First-principles data

Q: What does r²SCAN+rVV10 give for the band of the umbrella of SiH3 bonded to Ge (2 modes per cell) at the reacting site after the step Si2H6(g) → SiH3* + SiH3* (at two bonded surface atoms (bare Ge and bare Ge)) on (110)-oriented silicon with hydrogen surface termination outside the reaction site (1.3 nm² cell) (remark: not checked against measurements; this method's intensities are noisy on Si and Ge, and weak ones by twofold or more; the product may have lower forms)?
A: The infrared band strength per cell for out-of-plane polarisation is 180 km/mol.

Task: estimate the rev-vdW-DF2 result for the band of the O-H stretch of hydrogen-bonded OH bonded to Si (the higher in wavenumber of 2 such; one mode per cell) at the reacting site after the step O-SiH2I* + H2O → O-SiH2(OH)* + HI (earlier: SiH2I2 binds at O-H and loses I as HI) on α-cristobalite SiO2(101) with a single-silanol density of 4.9 nm⁻² (1.6 nm² cell) (remark: not checked against measurements; the product may have lower forms).
Answer: infrared band strength per cell for out-of-plane polarisation 100 km/mol